Calculated properties

Formula & Symmetry & Case & Functional & Remark & Result & experimental value \\
\hline
Co$_6$BPb$_2$ & P$\bar{6}$2m, No. 189 & - & PBEsol+SOC & - & computed bandgap energy 0.00 eV & - \\
cubic perovskite GeTiO$_3$ & - & - & DFT-r2SCAN & - & electron band mass 0.29 mₑ & - \\
tribarium tungstate & Fm$\bar{3}$m, No. 225 & - & DFT-r2SCAN & - & formation enthalpy -2.87 eV atom⁻¹ & - \\
ZrNbMo$_2$Cr$_4$C$_4$ & I4mm, No. 107 & under an applied pressure of 2.5 GPa & DFT-r2SCAN & - & lattice parameter a 4.400 angstrom; lattice parameter c 14.13 angstrom; calculated density 7.672 g/cm^3; mean nearest-neighbor separation 2.005 angstrom; shortest bond length from Zr to its first coordination sphere 2.200 angstrom; longest center-to-vertex distance in the Zr coordination polyhedron 2.228 angstrom & - \\
TaW$_4$MoAs$_6$ & P3m1, No. 156 & uniaxially strained by -1.6% along [0001] & DFT-PBEsol & - & mean atomic volume 17.1 Å³ per atom & - \\
γ′-trinickel aluminide & - & - & SevenNet-0 (machine-learned potential) & - & formation enthalpy -0.44 eV atom⁻¹ & formation enthalpy = -150.8 kJ/mol (298 K) \\
CeAu2Si2 & #139 & at the lattice parameters of CeCu2Si2 & DFT (LDA) & - & mean density of states in a window of roughly ±0.2 eV centred on E$_F$ 1.189 states/eV per atom & - \\
ScNi$_2$TaO$_6$ & R3, No. 146 & - & HSE12s & - & electron band mass 1.98 mₑ & - \\
CsAlSe$_2$ & Immm, No. 71 & under an applied pressure of 8 GPa & DFT (LDA) & - & onset energy of strong light absorption (abs. coeff. 10/μm) 3.316 eV; reflectance (589 nm) 22.14 %; 589 nm refractive index 2.778; imaginary part of the refractive index at 589 nm 0.000; 193 nm refractive index 2.443; imaginary part of the refractive index at 193 nm 2.266 & - \\
PdNiSn2 & P4mm & +4.5% biaxial strain in the (001) plane & LAK & - & mean density of states in a window of roughly ±0.2 eV centred on E$_F$ 0.422 states/eV per atom; ⟨v$_F$⟩ 5.491 10⁵ m/s & - \\
CuSbAs2 & I-42d & -1.5% biaxial strain in the (001) plane & DFT-r2SCAN & - & lattice parameter a 5.684 angstrom; lattice parameter c 11.82 angstrom; calculated density 5.831 g/cm^3; mean nearest-neighbor separation 2.430 angstrom; shortest bond length from Sb to its first coordination sphere 2.650 angstrom; longest center-to-vertex distance in the Sb coordination polyhedron 2.650 angstrom & - \\
Co5Pd3 & R3m & spins ferromagnetic & DFT (LDA) & - & magnetization M 1.21 μB/atom & - \\
BaCuMnTe$_3$ & P2$_1$/m, No. 11 & - & DFT-PBEsol & - & calculated density 6.405 g/cm^3; mean nearest-neighbor separation 2.781 angstrom; lattice parameter a 8.667 angstrom; cell parameter along the b axis 4.208 angstrom; lattice parameter c 9.513 angstrom; lattice parameter β (conventional cell) 107.4 deg & - \\
Ta$_2$AlC MAX phase & P6$_3$/mmc, No. 194 & - & PET-MAD-S 1.6 (machine-learned potential) & - & mean atomic volume 14.3 Å³ per atom & - \\
titanium monosilicide & P4/mmm, No. 123 & - & PBEsol+DMFT & - & largest lasting magnetic moment of any d shell in the paramagnetic regime 0.075 Bohr magnetons; max. instantaneous d moment 1.616 Bohr magnetons; ratio of the quasiparticle effective mass to the band mass 1.137 & - \\
SrPdAl$_2$ & P2$_1$/m, No. 11 & - & r²SCAN+rVV10 & doubtful: it includes the strain energy of another functional's geometry & formation enthalpy -0.65 eV atom⁻¹ & - \\